DFT results

[r²SCAN with HSE06 band edges] platinum silicide/zinc oxide (0001̄) Schottky contact (remark: this method failed its lab check): Schottky barrier to the conduction band = 0.25 eV, Schottky barrier to the valence band = 2.25 eV
[r²SCAN+rVV10 with HSE06 band edges] rhodium(111) contact to single-layer WSi₂N₄ (remark: this method failed a lab check: a barrier's change between two contacts, against spectra): Schottky barrier to the conduction band = 1.375 eV, Schottky barrier to the valence band = 1.32 eV